Simulation summary

compound	system	method	remark	result
gas-phase abstraction reaction between Ta(N(CH3)2)5 and hydrogen atoms producing Ta(CH3NCH2)(N(CH3)2)4 plus H2	-	ωB97M-V//ωB97X-D3(BJ)	this method missed its lab check on activation energies	ΔH‡ (298 K, doublet path, vs. separated reactants) 9.8 kJ mol⁻¹
intermediate in the aqueous cleavage of the Si-O bond of Si(OSiH3)(OH)2-OH (a cluster model of SiO2) by OH⁻	3 further explicit waters, etchant at 1 mol/L, associative path; at this point: adduct	B3LYP-D4/C-PCM	-	interatomic distance r(Si-O) for the bond to the departing group 1.691 Å